gaseous VCl3(NMe2), name: trichloro(dimethylamido)vanadium
functional: binary-encounter-Bethe (BEB) theory on G0W0 levels//ωB97X-D3(BJ)
remark: not checked against measurements
total electron-impact ionization cross section at 70 eV: 22.0 Å²
total electron-impact ionization cross section at 100 eV: 21.3 Å²
total electron-impact ionization cross section at 200 eV: 16.9 Å²
total electron-impact ionization cross section at 500 eV: 9.92 Å²
total electron-impact ionization cross section at 1000 eV: 6.01 Å²